α-cristobalite SiO2(101) with 4.9 single silanols per nm², Si atom (in C8H24GeO2SbSi2; bonded to 3 C and Sb; one of 2 alike) of the adsorbed product of the step O-Ge(OMe)3* + Sb(SiMe3)3 → O-Ge(OMe)2(Sb(SiMe3)2)* + SiMe3(OMe) (earlier: Ge(OMe)4 binds at O-H and loses OMe as MeOH), coverage 0.61 per nm² by r²SCAN on r²SCAN+rVV10 geometries (remark: the product may have lower forms) → Bader charge of Si (ground state) 2.29 e, range of the initial-state Si 2p3/2 shifts over the like atoms (highest less lowest) 0.08 eV
gas-phase conversion of the N,N'-dimethylacetamidinate complex Rh(Me-amd)(CO)2 to RhH(Me-amd)(OH)(CO)2 by oxidative addition of H2O, Me-amd: N,N'-dimethylacetamidinate by transition-state theory with Eckart tunneling on PBE0-D3(BJ)//ωB97X-D3(BJ) (remark: the same calculation in ωB97M-V missed its lab check on rates; may be far slower at low pressure) → log10 of the rate constant in cm³ molecule⁻¹ s⁻¹ (100 °C, high-pressure limit) -38.0, log10 of the rate constant in cm³ molecule⁻¹ s⁻¹ (200 °C, high-pressure limit) -32.9, log10 of the rate constant in cm³ molecule⁻¹ s⁻¹ (300 °C, high-pressure limit) -29.5, log10 of the rate constant in cm³ molecule⁻¹ s⁻¹ (400 °C, high-pressure limit) -27.0